Simulation summary

When the point defect Ruᵢ in monoclinic HfO₂ (P2₁/c) (charge +1, spin 1/2, about Ci symmetry, nucleus: Hf with 7 O at 2.04 to 2.24 Å, 7.03 Å from the atom with the most spin, mean of 2 alike) is calculated with PBEsol on HSE06 geometries (remark: hardly checked against measurements for such a metal; the isotropic part lacks core polarization), the ¹⁷⁷Hf Fermi contact hyperfine interaction is 2.55 MHz and the ¹⁷⁷Hf anisotropic hyperfine parameter b (A∥ = a + 2b) is 0.11 MHz.